When the reaction Ga(CH3)3(g) → Ga(CH3)2* + CH3* (dissociative adsorption; Ga(CH3)2 goes to the As atom and CH3 to the Al atom) at two bonded surface atoms (bare Al and bare As) on bare AlAs(110) (in-plane supercell area 1.36 nm²) is calculated with r²SCAN+rVV10, the bond distance of the new Ga-As bond in the product state is 2.42 angstrom and the bond distance of the new C-Al bond in the product state is 1.96 angstrom.
When the reaction Ga(CH3)3(g) → Ga(CH3)2* + CH3* (dissociative adsorption) at the two atoms of one dimer (bare As and bare As) on clean GaAs(001) with the c(4×4)β reconstruction (dimer in the middle position of its block, in-plane cell area 1.28 nm²) is calculated with r²SCAN+rVV10, the bond distance of the new Ga-As bond in the product state is 2.49 angstrom and the bond distance of the new C-As bond in the product state is 1.96 angstrom.